First-principles data

Formula; Symmetry; Theory; Density of states N(E) averaged over approximately E_F ± 0.4 eV [states/eV per atom]; Spin polarisation near the Fermi level [%]; Maximum zone-centre phonon frequency ω_max of the modelled cell [cm-1]; Largest atomic spin magnetic moment [Bohr magnetons]; Formation energy referenced to the P4/mmm phases of FeCo3Al2 and FeMn3Al2 [meV/atom]
Fe2Mn5CoAl4 intermetallic; No. 107; DFT-r2SCAN; 0.535; -30.24; 360.4; 3.483; 24.89